DFT results

DFT-HSE06 predicts that a Si dangling bond (backed by two Ge and one O) with added Cl near the interface of HfO2/SiO2 on Si0.75Ge0.25(001) strained to Si (0.4 Å into the Si0.75Ge0.25 from interface 4, the lower (001) face of Si0.75Ge0.25 against SiO2) (remark: one site in one model; shallow levels aren't counted; a lower structure may be missing) has a charge state with the lowest formation energy at every Fermi level in the Si0.75Ge0.25 gap of 0.00 e.
r2SCAN+rVV10 gives the (112) surface of tetragonal (P42/nmc) ZrO2 (indexed on the primitive cell, with water at a chemical potential of -1.5 eV from a free molecule's energy at 0 K, lowest termination found) (remark: not checked against measurements) a water coverage of 5.4 H2O per nm².
PBEsol on HSE06 geometries predicts that an oxygen divacancy in HfZrO4 [Pc, No. 7] (polar orthorhombic phase, Hf and Zr in alternate (001) planes, charge -1, spin 1/2, on the O site with 2 Hf and 2 Zr at a mean 2.19 Å and the O site with 2 Hf and 2 Zr at a mean 2.19 Å, about C1 symmetry, nucleus: Zr with 6 O at 2.07 to 2.24 Å, 3.4 Å from the atom with the most spin) (remark: this charge is never the stable one) has an atomic spin population (Voronoi partitioning) of 0.080 electrons.
DFT-r2SCAN predicts that polar orthorhombic (Pca21) ZrO2 with Y on 9.38% of the cation sites and V on 9.38% of the cation sites (stress-free, one quasi-random Zr26Y3V3O64 cell, single domain, axis 1 the long one and 3 along the polarization as counted from fluorite) (remark: not checked against measurements; the polar phase is strongly distorted) has an elastic stiffness constant C44 of 51 GPa, an elastic stiffness constant C55 of 13 GPa and an elastic stiffness constant C66 of 58 GPa.
r2SCAN+rVV10//rev-vdW-DF2 gives hydrogen loss from adsorbed SiH2F2 (SiH2F2* → SiHF2* + H*) on the Si/Ti-terminated C54-TiSi2(131) slab with bulk axes a < b < c (remark: the same calculation in rev-vdW-DF2 missed its lab check) an intrinsic activation energy of the surface step, from the adsorbed reactant of 0.04 eV and a TS energy vs. gas-phase reactant of -1.34 eV.
PBE0-D3(BJ)//ωB97X-D3(BJ) predicts that gaseous WOCl4(PMe3) (name: tetrachlorooxo(trimethylphosphine)tungsten) (remark: not checked against measurements) has an IP_vert of 9.40 eV, an adiabatic ionization energy (cation is a weakly bound complex of fragments) of 8.27 eV, a vertical electron affinity (VEA) of 2.79 eV, an adiabatic electron affinity of 3.17 eV and an anion VDE of 3.47 eV.
DFT-r2SCAN predicts that an In atom (bonded to 6 O; 3.51 Å from the defect) at an O vacancy holding one H (charge +1; as H on metal; the missing O was bonded to 3 In and 1 Zn; nearest metals In at 2.0 Å, In at 2.2 Å, Zn at 2.2 Å, In at 2.7 Å and In at 3.5 Å) in amorphous In-Ga-Zn oxide (In:Ga:Zn = 5:1:3) (remark: not checked against measurements; a learned potential made the glass; without the cell's charged background, about 0.2 eV higher per unit of positive charge; with the core hole its sign may differ) has a ΔEB(In 1s, initial state) with respect to the pristine-film In average of -0.05 eV and an initial-state chemical shift of the In 1s XPS binding energy from the same atom's defect-free value of -0.02 eV.
DFT-r2SCAN predicts that O-site N in alpha-quartz SiO2 has a Bader charge of the N atom in charge state +1 of -1.03 e, a Bader charge of the N atom in charge state 0 of -1.66 e and a Bader charge of the N atom in charge state -1 of -2.35 e.
scalar-relativistic MP2 predicts that an isolated pair of neutral Mg and Rb atoms (lowest electronic state found, head-on collision, by centre-of-mass energy) (remark: not checked against measurements) has a distance of closest approach r0 at E = 1 eV of 2.758 Å, a distance of closest approach r0 at E = 3 eV of 2.251 Å, a distance of closest approach r0 at E = 10 eV of 1.708 Å, a distance of closest approach r0 at E = 30 eV of 1.345 Å, a distance of closest approach r0 at E = 100 eV of 0.985 Å and a distance of closest approach r0 at E = 300 eV of 0.714 Å.
DD-PBE0 on r2SCAN geometries gives molybdenum interstitial in amorphous Ta2O5 (charge +2, Fermi level at mid-gap, mean over cells' lowest sites) (remark: not checked against measurements; a learned potential made the glass) a solution energy referenced to the isolated Mo atom of -5.72 eV.
DFT-r2SCAN gives an extra Al atom in amorphous Ta39Al14N47 (relaxed from the largest voids, mean over sites) (remark: this method missed its lab check; a learned potential made the glass; single hops understate the barrier to diffusion) a min Em (single hop) of 1.31 eV and a formation energy of the saddle-point configuration of the lowest-barrier hop, with μ_Al = E(bulk Al) of 2.16 eV.
r2SCAN on r2SCAN+rVV10 geometries predicts that a surface Hf atom (bonded to 6 O and H; 1.6 Å below the adsorbate-free surface's top heavy atom; one of 2 alike) beside intact adsorbed SiH3(NiPr2) on hydroxylated m-HfO2(-111) with terminal and bridging OH coverages of 2.3 and 2.3 nm⁻² (coverage 0.76 per nm²) has an initial-state Bader charge of Hf (no core hole) of 2.61 e, a net Bader charge of the core-ionized hafnium atom, core-hole charge included of 2.71 e and a spread of the Hf 4f7/2 initial-state shifts across like atoms (highest minus lowest) of 0.05 eV.
optB88-vdW//r2SCAN+rVV10 predicts that the reaction PhSH → SH* + C6H5* (PhSH = benzenethiol) on pristine TiN(100) (1.16 nm² cell) (remark: r2SCAN+rVV10 missed its lab check on barriers) has an ETS − EIS, with the adsorbed state as initial state (IS) of 0.74 eV and a ΔE‡ relative to the separated reactants of -0.44 eV.
PBE0-D3(BJ)/SMD//B3LYP-D4 gives the aqueous cleavage of the Si-Si bond of SiF3-SiH3 (a cluster model of silicon) by OH⁻ (3 further explicit waters, etchant at 1 mol/L, associative path) (remark: this method missed its lab check) a ΔG of the product complex vs. separated reactants (25 °C) of -158.6 kJ/mol.
HSE06+rVV10 on r2SCAN+rVV10 geometries predicts that one Pt atom on free-standing graphene with a divacancy whose 4 rim atoms are each terminated by one H (remark: not checked against measurements; the highest hop lies on one face, not in the crossing; a lower state that displaces an atom of the sheet isn't counted) has a penetration barrier through the sheet from the most stable site of 1.31 eV.
ωB97M-V//ωB97X-D3(BJ) predicts that bond cleavage in the gas-phase Ag(PF3) anion yielding neutral Ag and the PF3 anion (remark: not checked against measurements) has a dissociation energy D_0 of 1.78 eV.